Calculated properties

| Compound | Symmetry | Case | Theory | Electronic density of states near the Fermi level (within about 0.4 eV) [states/eV per atom] |
|---|---|---|---|---|
| Ca2ScAg3 | P4/mmm | Pd substituting for Ag (13-fold site), 8.33% Pd | DFT-HSE06 | 0.584 |